{"compound": "magnesium aluminum oxide spinel", "system": "interstitial silicon atom", "method": "DD-RSH-CAM", "remark": "a lower state may be missing; this method missed its lab check on levels", "no-phonon line energy for hole trapping by the defect in charge state -1 [eV]": 7.31, "relaxation energy E_rel (hole capture, initial charge -1) [eV]": 1.27, "mean phonon energy Eph for capture of a hole by the -1 charge state [meV]": 80, "Huang–Rhys factor (lower bound) for hole capture in the -1 charge state": 15.9, "classical barrier for nonradiative hole capture in charge state -1 [eV]": 7.16, "Eem (radiative h⁺ capture, initial charge -1) [eV]": 6.04}
{"compound": "tetragonal AlInP2", "space_group": "P-4m2", "system": "iron at the indium position", "method": "r2SCAN with HSE06 band edges", "remark": "this method missed its lab check on levels", "ZPL of the conduction-band-to-defect transition (initial charge state 0) [eV]": 1.14, "reorganization energy for electron capture by the q = 0 defect [eV]": 0.15, "average phonon energy for electron capture in charge state 0 [meV]": 38, "HR factor S, lower limit (e⁻ capture, charge state 0)": 4.1, "classical energy barrier to non-radiative electron capture by the defect in charge state 0 [eV]": 1.60, "full width at half maximum of the emission band at 300 K for electron capture at charge 0 [eV]": 0.23}